With r2SCAN meta-GGA, we obtain for monoclinic Hg-Ag compound Hg2Ag3 in C2/m, No. 12 a mean distance from the Hg site to its 12 nearest neighbours of 3.010 Å.